| Formula | Symmetry | Case | Theory | Result |
|---|---|---|---|---|
| orthorhombic ordered In$_{0.25}$Ga$_{0.25}$Al$_{0.5}$N | Amm2, no. 38 | under biaxial strain of -1.5% in the (001) plane | DFT (PBEsol) | strain energy 4.110 meV per atom; average in-plane normal stress (+ tensile, − compressive) -3.577 GPa |
| post-perovskite MgGeO3 | Cmcm | +2.25% uniaxial strain along [010], other dimensions held | optB88-vdW | strain energy 4.468 meV per atom; stress along the uniaxial loading direction (positive for tension) 7.100 GPa |
| tetragonal AcZn$_{2}$PN$_{4}$ | I-42m, no. 121 | under biaxial strain of +0.75% in the (100) plane | DFT (PBEsol) | strain energy 0.983 meV per atom; average in-plane normal stress (+ tensile, − compressive) 1.687 GPa |
| rutile tin dioxide | - | under biaxial strain of +1% in the (100) plane | TM | strain energy 1.703 meV per atom; average in-plane normal stress (+ tensile, − compressive) 2.524 GPa |
| rhombohedral ordered Cd$_{0.2}$Zn$_{0.8}$Se$_{0.2}$Te$_{0.8}$ | R3m, no. 160 | under biaxial strain of +1.2% in the (10-10) plane | DFT (PBEsol) | strain energy 2.179 meV per atom; average in-plane normal stress (+ tensile, − compressive) 1.030 GPa |
| delta′-niobium nitride | - | [1-100] axis strained uniaxially by -0.75% | CHGNet 0.3.0 (machine-learned potential) | strain energy 0.282 meV per atom; stress along the uniaxial loading direction (positive for tension) -0.946 GPa |
| chalcopyrite ZnSiSb$_{2}$ | - | under biaxial strain of -0.5% in the (100) plane | optB88-vdW | strain energy 0.371 meV per atom; average in-plane normal stress (+ tensile, − compressive) -0.400 GPa |
| L12 TiPd$_{3}$ | Pm-3m, no. 221 | under uniaxial strain of +3% in the [111] direction, other dimensions fixed | MEAM (force field) | strain energy 10.79 meV per atom; stress along the uniaxial loading direction (positive for tension) 7.396 GPa |
| chalcopyrite ZnSnAs2 | I-42d | +1% biaxial strain in the (001) plane | optPBE-vdW | strain energy 1.140 meV per atom; average in-plane normal stress (+ tensile, − compressive) 0.731 GPa |
| monoclinic AgCuGa$_{2}$Te$_{3}$S | Cm, no. 8 | under biaxial strain of -1.5% in the (001) plane | DFT (PBEsol) | strain energy 2.290 meV per atom; average in-plane normal stress (+ tensile, − compressive) -0.955 GPa |
| rhombohedral ordered In$_{0.25}$Al$_{0.75}$As$_{0.5}$Sb$_{0.5}$ | R3m, no. 160 | under biaxial strain of -1.5% in the (0001) plane | r2SCAN+SOC | strain energy 5.186 meV per atom; average in-plane normal stress (+ tensile, − compressive) -2.057 GPa |
| trigonal GaAl$_{2}$P$_{2}$As | P3m1, no. 156 | [11-20] axis strained uniaxially by +2% | DFT (PBEsol) | strain energy 3.004 meV per atom; stress along the uniaxial loading direction (positive for tension) 2.300 GPa |
| ZB gallium arsenide | - | [001], [110] shear strain component = +4.5% | r2SCAN meta-GGA | strain energy 8.673 meV per atom; σ$_{shear}$ 2.712 GPa |
| monoclinic cobalt diarsenide | - | under uniaxial strain of +1% in the [010] direction, other dimensions fixed | r2SCAN meta-GGA | strain energy 1.591 meV per atom; stress along the uniaxial loading direction (positive for tension) 3.293 GPa |
| CsCuS | Cmcm | +2.4% uniaxial strain along [010], other dimensions held | r2SCAN meta-GGA | strain energy 1.909 meV per atom; stress along the uniaxial loading direction (positive for tension) 0.723 GPa |
| NaIn2I3 | Immm | -3% biaxial strain in the (010) plane | MACE-MPA-0 (machine-learned potential) | strain energy 9.957 meV per atom; average in-plane normal stress (+ tensile, − compressive) -1.411 GPa |